r²SCAN run on Al38VN39 in P31m finished: energy of formation = -1.6 eV/atom
HSE06 with spin-orbit coupling run on PaVO5 in Pnma finished: calculated band gap = 4.3 eV
the study of doping limits (r2SCAN, against HSE06's band edges) run on SrAu2TiO4 in C2/c finished: n-type doping limit below the conduction-band bottom = 2.34 eV
GGA-PBEsol run on Sm3IrIn5 in P-62m finished: volume = 24 Å³/atom